Q: What does r2SCAN give for N at the Σ9 (114)[1-10] symmetric tilt grain boundary in fcc Rh (one solute atom per 1.23 nm²) (remark: this method missed its lab check)?
A: The segregation energy from an interstitial site in bulk Rh (negative if bound) (most stable site) is -1.25 eV.